Computed values

Pt3In/Ru(0001) system under conditions of 170 °C and 10000 Pa by VASP (RPBE) → lowest energy of exchange with the subsurface layer 1.16 eV, energy barrier for O + H 0.84 eV, energy barrier for the OH + H reaction 0.64 eV, log10 of the cleaning time in s 0.24
Rh/Ru(0001) at 200 °C and 100 Pa by our DFT code (PBE) → lowest energy of exchange with the subsurface layer 0.35 eV, energy barrier for O + H 1.18 eV, energy barrier for the OH + H reaction 0.78 eV, log10 of the cleaning time in s -0.86
Pt/Ru(0001) at 160 °C and 100 Pa by VASP (RPBE) → lowest energy of exchange with the subsurface layer 0.61 eV, energy barrier for O + H 0.96 eV, energy barrier for the OH + H reaction 0.60 eV, log10 of the cleaning time in s 0.05
Pd/Ru(0001) at 250 °C and 100 Pa by RPBE → lowest energy of exchange with the subsurface layer 1.26 eV, energy barrier for O + H 0.85 eV, energy barrier for the OH + H reaction 0.58 eV
Ir3Re/Os(0001) at +2% strain, 25 °C, 10000 Pa by VASP (RPBE) → lowest energy of exchange with the subsurface layer -0.38 eV, energy barrier for O + H 1.25 eV, energy barrier for the OH + H reaction 1.13 eV, log10 of the cleaning time in s 7.28
stack of Ni3Zn on cobalt on nickel (111) at T = 150 °C by our DFT code (PBE) → lowest energy of exchange with the subsurface layer 0.22 eV, CO adsorption energy E_ads -1.69 eV, C–O stretching mode of atop-bound CO 2029 cm⁻¹, coverage of CO 0.50 ML
Rh3Au/Ru(0001), 25 °C, 1 Pa by RPBE → lowest energy of exchange with the subsurface layer 0.62 eV, energy barrier for O + H 1.30 eV, energy barrier for the OH + H reaction 0.82 eV
+1% strained Os(0001) at 10000 Pa and 400 °C by RPBE → lowest energy of exchange with the subsurface layer 0.00 eV, energy barrier for O + H 1.68 eV, energy barrier for the OH + H reaction 0.83 eV